Simulation summary

| Crystal | Case | Theory | Remark | Result |
|---|---|---|---|---|
| the aqueous cleavage of the Ge-Se bond of GeH2(OH)-SeGeH3 (a cluster model of GeSe) by water | 3 further explicit waters, in pure water, direct path with no adduct | ωB97M-V/SMD//B3LYP-D4 | this method missed its lab check; the change with temperature is unreliable | ΔG‡(80 °C, largest rise from reactants or any earlier minimum) 84.0 kJ/mol; log10 of the per-bond transition state theory rate in s⁻¹ at 80 °C in pure H2O 0.4; ΔG‡(160 °C, largest rise from reactants or any earlier minimum) 98.4 kJ/mol; log10 of the per-bond transition state theory rate in s⁻¹ at 160 °C in pure H2O 1.1 |
| cleavage of the Si–Ge bond by aqueous OH⁻ in the Si(OH)3-Ge(GeH3)3 cluster model of SiGe | 3 added explicit waters, c(etchant) = 1 mol/L, along the associative path | ωB97M-V/SMD//B3LYP-D4 | this method missed its lab check; the change with temperature is unreliable; ωB97M-V's barriers for Ge and SiGe are far above those from measured etch rates | ΔG‡(80 °C, largest rise from reactants or any earlier minimum) 52.7 kJ/mol; log10 of the Eyring rate constant per bond (s⁻¹) at 80 °C and 1 M etchant 5.1 |
| the aqueous cleavage of the Si-Sb bond of SiH2(OH)-SbH2 (a cluster model of antimony-doped silicon) by NH2O⁻ | 3 further explicit waters, etchant at 1 mol/L, associative path | ωB97M-V/SMD//B3LYP-D4 | this method missed its lab check; the change with temperature is unreliable | ΔG‡(80 °C, largest rise from reactants or any earlier minimum) 37.2 kJ/mol; log10 of the Eyring rate constant per bond (s⁻¹) at 80 °C and 1 M etchant 7.4 |
| the aqueous cleavage of the Si-O bond of Si(OH)2-O in the ring Si(OH)2O(SiH2O) (a cluster model of strained SiO2) by H2F3⁻ | 3 further explicit waters, etchant at 1 mol/L, associative path | ωB97M-V/SMD//B3LYP-D4 | this method missed its lab check; the change with temperature is unreliable | ΔG‡(80 °C, largest rise from reactants or any earlier minimum) 34.6 kJ/mol; log10 of the Eyring rate constant per bond (s⁻¹) at 80 °C and 1 M etchant 7.8 |
| the aqueous cleavage of the Ti-O bond of Ti(OH)2F-OTi(OH)3 (a cluster model of TiO2) by HF2⁻ | 3 further explicit waters, etchant at 1 mol/L, a path on which the metal first binds the new group | ωB97M-V/SMD//B3LYP-D4 | this method missed its lab check; the change with temperature is unreliable; the metal has fewer neighbors than in many solids, so may react far more easily than its film; the metal may hold too few waters; ωB97M-V's barriers on metals are below measured ones; forms with a further bridge, which can be much lower, were left out | ΔG‡(80 °C, largest rise from reactants or any earlier minimum) 55.5 kJ/mol; log10 of the Eyring rate constant per bond (s⁻¹) at 80 °C and 1 M etchant 4.7 |
| oxidation of the silicon model compound SiH(SiH3)(OH)–H at the Si–H bond with AcOOH in water | 1 M etchant, +3 explicit H2O, multi-step oxidation | ωB97M-V/SMD//B3LYP-D4 | this method missed its lab check; the change with temperature is unreliable | ΔG‡(80 °C, largest rise from reactants or any earlier minimum) 108.1 kJ/mol; log10 of the Eyring rate constant per bond (s⁻¹) at 80 °C and 1 M etchant -3.1 |
| Ge-H bond cleavage in GeH3-H by HF in the presence of H3O⁺ in water | explicit solvation by 3 extra waters, 1 molar etchant in preassociated form, direct channel, not via an adduct | ωB97M-V/SMD//B3LYP-D4 | this method missed its lab check; the change with temperature is unreliable; ωB97M-V's barriers for Ge and SiGe are far above those from measured etch rates | ΔG‡(80 °C, largest rise from reactants or any earlier minimum) 141.6 kJ/mol; log10 k (Eyring, per bond, k in s⁻¹, 80 °C, 1 M preassociated etchant) -8.1 |
| wet-etch scission of the Si-N bond in the silicon oxynitride cluster Si(OSiH3)3-NHSiH3 by 2 × HF | with 3 extra water molecules treated explicitly, 1 mol L⁻¹ preassembled etchant, via an associative pathway | ωB97M-V/SMD//B3LYP-D4 | this method missed its lab check; the change with temperature is unreliable; ωB97M-V's Si-N barriers are far below those from measured etch rates | ΔG‡(80 °C, largest rise from reactants or any earlier minimum) 57.5 kJ/mol; log10 k (Eyring, per bond, k in s⁻¹, 80 °C, 1 M preassociated etchant) 4.4 |
| acid hydrolysis by H3O⁺ of the Si–H bond of the silicon model cluster Si(SiH3)2(OH)–H in water | 3 additional explicit water molecules, 1 M etchant, direct pathway without adduct formation | ωB97M-V/SMD//B3LYP-D4 | this method missed its lab check; the change with temperature is unreliable; probably too high, as the hydronium must stay beside the bond | ΔG‡(80 °C, largest rise from reactants or any earlier minimum) 125.6 kJ/mol; log10 of the Eyring rate constant per bond (s⁻¹) at 80 °C and 1 M etchant -5.7; ΔG‡(160 °C, largest rise from reactants or any earlier minimum) 140.3 kJ/mol; log10 of the Eyring rate constant per bond (s⁻¹) at 160 °C and 1 M etchant -4.0 |
| B-O bond-breaking reaction in wet etching of borosilicate glass (modeled as a B(OH)2-OSi(OH)3 cluster) by aqueous H3PO4 | +1 explicit H2O, [etchant] = 1 M, associative route | ωB97M-V/SMD//B3LYP-D4 | this method missed its lab check; the change with temperature is unreliable | ΔG‡(80 °C, largest rise from reactants or any earlier minimum) 61.6 kJ/mol; log10 of the Eyring rate constant per bond (s⁻¹) at 80 °C and 1 M etchant 3.8; ΔG‡(160 °C, largest rise from reactants or any earlier minimum) 78.7 kJ/mol; log10 of the Eyring rate constant per bond (s⁻¹) at 160 °C and 1 M etchant 3.5 |
| aqueous-phase reaction of HF2⁻ with Ge(GeH3)(OH)2-GeH3 (Ge cluster model) that breaks the Ge-Ge bond | 4 added explicit waters, c(etchant) = 1 mol/L, along the associative path | ωB97M-V/SMD//B3LYP-D4 | this method missed its lab check; the change with temperature is unreliable; ωB97M-V's barriers for Ge and SiGe are far above those from measured etch rates | ΔG‡(80 °C, largest rise from reactants or any earlier minimum) 130.1 kJ/mol; log10 of the Eyring rate constant per bond (s⁻¹) at 80 °C and 1 M etchant -6.4 |
| aqueous Si-Ge scission with HF as the etching species (Si(GeH3)(OH)2-GeH3 cluster for SiGe) | 2 added explicit waters, c(etchant) = 1 mol/L, along the associative path | ωB97M-V/SMD//B3LYP-D4 | this method missed its lab check; the change with temperature is unreliable; ωB97M-V's barriers for Ge and SiGe are far above those from measured etch rates | ΔG‡(80 °C, largest rise from reactants or any earlier minimum) 74.6 kJ/mol; log10 of the Eyring rate constant per bond (s⁻¹) at 80 °C and 1 M etchant 1.8 |
| Ti-O bond breaking by acid hydrolysis (H3O⁺, aqueous) in the TiF3-OTi(OH)3 cluster model of TiO2 | 1 M etchant, +3 explicit H2O, hydrolytic cleavage | ωB97M-V/SMD//B3LYP-D4 | this method missed its lab check; the change with temperature is unreliable; the metal has fewer neighbors than in many solids, so may react far more easily than its film; the metal may hold too few waters; ωB97M-V's barriers on metals are below measured ones; forms with a further bridge, which can be much lower, were left out | ΔG‡(80 °C, largest rise from reactants or any earlier minimum) 53.3 kJ/mol; log10 of the Eyring rate constant per bond (s⁻¹) at 80 °C and 1 M etchant 5.0; ΔG‡(160 °C, largest rise from reactants or any earlier minimum) 53.7 kJ/mol; log10 of the Eyring rate constant per bond (s⁻¹) at 160 °C and 1 M etchant 6.5 |
| splitting of Si(CH3)(OH)2–OSiH3 (a cluster mimicking low-k organosilica) at the Si–O bond by HF2⁻ under aqueous conditions | 2 added explicit waters, c(etchant) = 1 mol/L, along the associative path | ωB97M-V/SMD//B3LYP-D4 | this method missed its lab check; the change with temperature is unreliable | ΔG‡(80 °C, largest rise from reactants or any earlier minimum) 64.8 kJ/mol; log10 of the Eyring rate constant per bond (s⁻¹) at 80 °C and 1 M etchant 3.3 |
| the aqueous cleavage of the Hf-O bond of Hf(OSiH3)2(OH)-OSiH3 (a cluster model of a silicate of Hf) by H2O2 (keeping its O-O bond) | 3 further explicit waters, etchant at 1 mol/L, a path on which the metal first binds the new group | ωB97M-V/SMD//B3LYP-D4 | this method missed its lab check; the change with temperature is unreliable; the metal has fewer neighbors than in many solids, so may react far more easily than its film; the metal may hold too few waters; ωB97M-V's barriers on metals are below measured ones; forms with a further bridge, which can be much lower, were left out | ΔG‡(80 °C, largest rise from reactants or any earlier minimum) 56.1 kJ/mol; log10 of the Eyring rate constant per bond (s⁻¹) at 80 °C and 1 M etchant 4.6 |
| the aqueous cleavage of the Si-O bond of Si(CH3)3-OH (a cluster model of a low-k organosilicate) by water (helped by H3PO4) | 3 further explicit waters, etchant at 1 mol/L, associative path | ωB97M-V/SMD//B3LYP-D4 | this method missed its lab check; the change with temperature is unreliable | ΔG‡(80 °C, largest rise from reactants or any earlier minimum) 87.1 kJ/mol; log10 of the Eyring rate constant per bond (s⁻¹) at 80 °C and 1 M etchant 0.0; ΔG‡(160 °C, largest rise from reactants or any earlier minimum) 102.4 kJ/mol; log10 of the Eyring rate constant per bond (s⁻¹) at 160 °C and 1 M etchant 0.6 |